Calculated properties

BaCu(PO4)F in P212121 by r2SCAN+U => B$_{0}$ 85 GPa
O$_{12}$RaSr$_{3}$Ti$_{4}$ in I4mm by r2SCANh => heat of formation -3.42 eV atom⁻¹
IrSc$_{3}$Zn$_{2}$ in Cmmm by DFT-r2SCAN => average volume per atom 17.7 Å3/atom
C$_{2}$SiTa$_{4}$ in Cmcm by DFT-r2SCAN => majority-minus-minority spin polarisation of the current 0.00 %, lowest Drude plasma frequency in any crystal direction 2.90 eV, largest principal plasma frequency 3.28 eV, ρλ product 22.5 10⁻¹⁶ Ω m², resistivity–mean free path product along the most favorable axis 19.4 10⁻¹⁶ Ω m², resistivity–mean free path product along the least favorable axis 25.4 10⁻¹⁶ Ω m²
AsS$_{2}$Sb$_{2}$ in C2/m, (20$\bar{1}$) surface plane by r2SCAN+rVV10 => ionization energy 4.51 eV
FeGeMn$_{4}$ in C2/m, wavelength: 633, thickness: 10 by DFT-r2SCAN => average C$_{abs}$/V of a small sphere in water (λ = 400–700 nm) 14.4 μm² per μm³, average C$_{abs}$/V of a small sphere in water (λ = 700–1350 nm) 4.6 μm² per μm³, mean imaginary relative permittivity ε″ due to interband transitions in the 800–2500 nm range 40.6
CrPTe$_{3}$ in C2/m by r2SCAN+rVV10 (remark: the magnetic order is undecided) => magnetization M 0.00 μB per atom
ordered Mg$_{0.5}$Hg$_{0.5}$Te in I$\bar{4}$2d by DFT-r2SCAN => calculated band gap 1.23 eV
CsHgI3 in C2/m by r2SCAN+rVV10 => splitting between the lowest and next conduction bands at the conduction band minimum 0.27 eV, closest approach in energy of the top valence band to the next lower band around the VBM 0.08 eV, m$_{h}$* along the lightest direction 0.67 m₀, effective hole mass m$_{h}$* along the direction of largest mass 2.26 m₀, abs(E$_{v}$↑ − E$_{v}$↓) 0.00 eV, VB1–VB2 splitting at the VBM 0.13 eV
Ca$_{2}$MnO$_{6}$Sn in P2$_{1}$/c, temperature: 300 by Boltzmann equation in the hybrid HSE06 (remark: without scattering by spins) => HSE06 lattice thermal conductivity κ$_{lat}$ at 300 K, averaged over x, y and z 6.31 W m-1 K-1, lattice thermal conductivity along the least conductive direction at 300 K (BTE, HSE06) 5.91 W m-1 K-1, lattice thermal conductivity anisotropy ratio κ$_{max}$/κ$_{min}$ at 300 K (BTE, HSE06) 1.19
Ba$_{5}$OS$_{4}$ in I4 by rev-vdW-DF2 => magnetization M 0.00 μB per atom
N$_{3}$Sc$_{2}$Ti in C2/m by DFT-r2SCAN => magnetization M 0.00 μB per atom
SrLaFeO4 in I4mm by HSE06 with independent particles, at long wavelengths => HSE06 independent-particle birefringence in the long-wavelength limit 0.001, static refractive index (HSE06, independent-particle approximation) 2.05
S$_{4}$Sc$_{4}$Se in C2/m by DFT-r2SCAN => heat of formation -2.12 eV atom⁻¹
AsHgInSe in R3m, temperature: 300, mass of: Hg, mass: 114.8 by Boltzmann equation in r2SCAN, with Hg's mass set to 114.8 (remark: without scattering by electrons) => average lattice thermal conductivity at 300 K (BTE, r2SCAN) with the atomic mass of one element changed 1.99 W m-1 K-1, largest principal value of the r2SCAN BTE lattice thermal conductivity tensor at 300 K with the mass of one element artificially altered 2.12 W m-1 K-1, lowest directional κ$_{L}$ at 300 K (r2SCAN, phonon BTE, mass of one element altered) 1.71 W m-1 K-1, ratio of κ$_{ph}$ along the most conductive direction to that along the least conductive at 300 K with one element assigned a different mass (Boltzmann transport, r²SCAN meta-GGA) 1.24, orientationally averaged lattice thermal conductivity κ$_{l}$ at 300 K with monoisotopic elements and mass substitution on one species (Peierls–Boltzmann equation, r2SCAN) 1.99 W m-1 K-1, lattice thermal conductivity along the a axis at 300 K from the Boltzmann transport equation in r2SCAN with the atomic mass of one element changed 2.12 W m-1 K-1
In$_{4}$S$_{8}$Sn in R3m by r2SCAN's bands fitted to HSE06's (with spin-orbit coupling) => electronic band gap used (HSE06 hybrid functional, spin-orbit effects included) 1.33 eV
AuO$_{6}$Sc$_{3}$ in P$\bar{1}$ by DFT-HSE06 => calculated band gap 3.57 eV
Ca4CoNi2C5 in C2/m by r2SCAN+rVV10 => B$_{0}$ 86 GPa
AgPd in Pm$\bar{3}$m by DFT-r2SCAN => density 11.02 g/cm³, signed distance to the hull of all other phases (positive above) 45 meV/atom, cohesive energy 3.52 eV atom⁻¹, DOS(E$_{F}$) 0.23 per eV per atom
ordered HgTe$_{0.75}$S$_{0.25}$ in P$\bar{4}$3m, temperature: 300 by DFT-HSE06 => Γ$_{4ph}$/Γ$_{total}$ of heat-carrying modes (300 K, BTE, HSE06) 55.9 %, thermal-conductivity-weighted median phonon mean free path at 300 K from HSE06 BTE calculations 4.0 nm
Ca$_{3}$Ge$_{4}$Ir$_{4}$ in I$\bar{4}$3m by DFT-r2SCAN => density 8.99 g/cm³, signed distance to the hull of all other phases (positive above) -1 meV/atom, cohesive energy 5.32 eV atom⁻¹, DOS(E$_{F}$) 0.59 per eV per atom
Ga8SbAs7 in F-43m by r2SCAN+rVV10 => density 5.38 g/cm³, signed distance to the hull of all other phases (positive above) 19 meV/atom, cohesive energy 3.42 eV atom⁻¹
maslovite (BiPtTe), (210) surface plane by r2SCAN+rVV10 => electron work function 4.45 eV
AlGe$_{3}$Nd$_{3}$ in Cmcm by DFT-r2SCAN => density 6.78 g/cm³, signed distance to the hull of all other phases (positive above) 32 meV/atom, DOS(E$_{F}$) 0.51 per eV per atom